{"compound": "strontium copper nitride (Sr8CuN4)", "space_group": "R-3m, No. 166", "method": "DFT (r2SCAN)", "atomic volume [Å³/atom]": 28.3}
{"compound": "Hg3Sn3Se4Te2", "space_group": "C2/m", "method": "PET-OMAD-S (machine-learned potential)", "atomic volume [Å³/atom]": 25.9}